Calculated properties

When a 4-atom In cluster on β-Si₃N₄(101̄0) with 4.5 NH₂ and 4.5 NH per nm² (lowest-energy structure found, unreacted with the surface) is calculated with GGA-PBEsol (remark: the same calculation in r2SCAN+rVV10 missed its lab check; may include a change of the surface itself), the dissociation energy for loss of one atom as an isolated adatom is 1.79 eV. When a supported Sb5 cluster on low-cristobalite SiO₂(101) covered with OSiMe3 at 2.4 groups/nm² and OH at 2.4 groups/nm² (lowest-energy structure found, unreacted with the surface) is calculated with r²SCAN+rVV10 (remark: this method missed its lab check; an atom lies within the surface; may include a change of the surface itself; includes the cost of raising sunken adatoms to the surface), the dissociation energy for loss of one atom as an isolated adatom is 1.50 eV. We ran r²SCAN+rVV10 on 5-atom Nb cluster on the unpassivated (001) surface of β-Mo₂N-type tetragonal W₂N (lowest-energy structure found, unreacted with the surface) (remark: this method missed its lab check; rests on an intact structure that is metastable against reacting with the surface; the program warned about an electronic state; the slab's magnetism may be an artefact; the surface is metastable, as it has a lower form) and found that its dissociation energy for loss of one atom as an isolated adatom is 0.75 eV. When a cluster of 5 Fe atoms on a MoTe₂ monolayer (lowest-energy structure found, unreacted with the surface) is calculated with r²SCAN+rVV10 (remark: this method missed its lab check; an atom lies within the surface; includes the cost of raising sunken adatoms to the surface; rests on an intact structure that is metastable against reacting with the surface), the dissociation energy for loss of one atom as an isolated adatom is 0.01 eV. When a 5-atom In cluster on Ir(111) (lowest form found, unreacted with the surface) is calculated with r²SCAN+rVV10 (remark: this method missed its lab check; a larger cell may hold a lower, longer shape), the dissociation energy for loss of one atom as an isolated adatom is 0.12 eV.